Q: What does r2SCAN+U give for Ba2Ni7F18 [P-1, triclinic] (remark: without LO-TO splitting)?
A: The highest-frequency Γ mode without LO–TO splitting is 531 cm^-1.

Q: What does r2SCAN and r2SCAN+rVV10 give for Ca2MgSbAs [Cmc2_1, orthorhombic]?
A: The ε_∞ is 8.41, the lattice contribution to the static dielectric constant is 6.28, the refraction index is 2.90, the birefringence Δn is 0.018, the sub-bandgap reflectance is 0.237 and the electronic polarizability α_e is 23.5 Å³ per formula unit.

Task: estimate the HSE06 with spin–orbit coupling result for conduction electrons in BaAgNbS4 [P2_1/m, monoclinic].
Answer: absolute Seebeck coefficient S(T = 600 K) at doping level N = 1e+18 cm⁻³ -788 μV K⁻¹, absolute Seebeck coefficient S(T = 600 K) at doping level N = 1e+19 cm⁻³ -590 μV K⁻¹, absolute Seebeck coefficient S(T = 600 K) at doping level N = 1e+20 cm⁻³ -392 μV K⁻¹ and absolute Seebeck coefficient S(T = 600 K) at doping level N = 1e+21 cm⁻³ -195 μV K⁻¹

Task: estimate the r²SCAN result for Al2TeS4 [I4/m] (remark: without LO-TO splitting).
Answer: highest-frequency Γ mode without LO–TO splitting 509 cm^-1

Q: What does r²SCAN give for K2PbCu(NO2)6 [Fmmm]?
A: The root-mean-square displacement of copper atoms along a at 298 K is 0.100 Å, the root mean square displacement (RMSD) of Cu along the crystallographic b axis at 298 K is 0.109 Å, the root-mean-square displacement of copper along the c axis at 298 K is 0.135 Å, the root-mean-square displacement of nitrogen atoms along a at 298 K is 0.140 Å, the root mean square displacement (RMSD) of N along the crystallographic b axis at 298 K is 0.130 Å and the root-mean-square displacement of nitrogen along the c axis at 298 K is 0.137 Å.

Task: estimate the r2SCAN+rVV10 result for Sc2CF2 [P-3m1, trigonal] (at 300 K).
Answer: median phonon group velocity (heat-carrying modes, κ_max direction) 3.5 km s⁻¹ and median lifetime of heat-carrying phonons along the direction of highest thermal conductivity 2.8 ps

Q: What does r2SCAN+rVV10 give for Ba3Sb2P [P-62m, hexagonal] (at 300 K)?
A: The κ_L is 1.9 W/(m K), the k_L (no isotope scattering) is 1.9 W/(m K), the phonon thermal conductivity for a grain size of 100 nm is 1.3 W/(m K), the phonon thermal diffusivity is 1.8 mm²/s, the volumetric heat capacity at constant volume is 1.03 MJ/(m³ K) and the heat-capacity-weighted anharmonic linewidth-to-frequency ratio in percent is 2.1.

Task: estimate the r²SCAN result for Ta2Si [I4/mcm, tetragonal].
Answer: mean CLTE (1000 K) 6.2 ppm/K and mean CLTE (1300 K) 6.2 ppm/K

Task: estimate the r2SCAN with spin–orbit coupling result for Hg2CdS3 [Cc, monoclinic] (remark: The undoped crystal's own electrons and holes change the coefficient by 10 μV/K or more up to 10¹⁹ per cm³ at 600 K and up to 10¹⁹ at 900 K, and the second set's often at heavier doping and lower temperature too. Those values, of which some even have their sign reversed, hang on the gap, and on giving electrons and holes the same relaxation time. r2SCAN usually makes a gap too narrow. HSE06 gives these bands a gap of 0.94 eV).
Answer: smallest principal value of intrinsic σ/τ at 300 K 0.0025 ×10¹⁸ per Ω m s, smallest principal value of intrinsic σ/τ at 600 K 0.17 ×10¹⁸ per Ω m s and smallest principal value of intrinsic σ/τ at 900 K 0.80 ×10¹⁸ per Ω m s

Q: What does r²SCAN give for InGa3N4 [Cm] (remark: signs depend on the cell's orientation)?
A: The e31 component of the piezoelectric stress tensor is 0.52 C/m², the e32 component of the piezoelectric stress tensor is -0.37 C/m², the e33 component of the piezoelectric stress tensor is -0.08 C/m² and the e35 component of the piezoelectric stress tensor is -0.05 C/m².

Task: estimate the r²SCAN result for Ag5PS4Cl2 [Amm2].
Answer: F_vib including zero-point energy at 50 K 29 meV per atom, F_vib including zero-point energy at 100 K 22 meV per atom, F_vib including zero-point energy at 200 K -5 meV per atom, F_vib including zero-point energy at 298 K -42 meV per atom, F_vib including zero-point energy at 600 K -199 meV per atom and F_vib including zero-point energy at 1000 K -465 meV per atom

Task: estimate the r2SCAN+rVV10 result for La4N2Se3 [C2/c] (at 300 K).
Answer: frequency below which phonons contribute 50% of κ_L 45 cm^-1 and frequency below which phonons contribute 90% of κ_L 138 cm^-1

Q: What does r²SCAN give for La3CuSiS7 [P6_3, hexagonal]?
A: The F_vib including zero-point energy at 50 K is 39 meV per atom, the F_vib including zero-point energy at 100 K is 36 meV per atom, the F_vib including zero-point energy at 200 K is 20 meV per atom, the F_vib including zero-point energy at 298 K is -7 meV per atom, the F_vib including zero-point energy at 600 K is -129 meV per atom and the F_vib including zero-point energy at 1000 K is -349 meV per atom.

Q: What does r2SCAN+U and HSE06 give for Cu3Fe4V6O24 [P1, triclinic]?
A: The largest squared electromechanical coupling factor for thickness-shear vibration is 0.9 %, the maximum e_31,f of a clamped film is 0.37 C/m² and the largest piezoelectric energy harvesting (PEH) figure of merit is 0.84 GPa.

Q: What does r²SCAN give for Pb2O3 [Pnma, orthorhombic]?
A: The formation energy from the elements is -1.0 eV per atom.
In the lab, Pb2O3 (P21/c) shows a formation enthalpy of -491.7 kJ/mol (298 K).

Task: estimate the r2SCAN with spin–orbit coupling result for BiOSe [I4/mmm, tetragonal] (remark: The undoped crystal's own electrons and holes change the coefficient by 10 μV/K or more up to 10¹⁹ per cm³ at 600 K and up to 10²⁰ at 900 K, and the second set's often at heavier doping and lower temperature too. Those values, of which some even have their sign reversed, hang on the gap, and on giving electrons and holes the same relaxation time. r2SCAN usually makes a gap too narrow. HSE06 gives these bands a gap of 0.86 eV).
Answer: intrinsic a-axis conductivity normalised by the relaxation time τ at 300 K 0.00057 ×10¹⁸ per Ω m s, intrinsic a-axis conductivity normalised by the relaxation time τ at 600 K 0.22 ×10¹⁸ per Ω m s, intrinsic a-axis conductivity normalised by the relaxation time τ at 900 K 2.0 ×10¹⁸ per Ω m s, intrinsic c-axis conductivity normalised by the relaxation time τ at 300 K 0.00012 ×10¹⁸ per Ω m s, intrinsic c-axis conductivity normalised by the relaxation time τ at 600 K 0.058 ×10¹⁸ per Ω m s and intrinsic c-axis conductivity normalised by the relaxation time τ at 900 K 0.58 ×10¹⁸ per Ω m s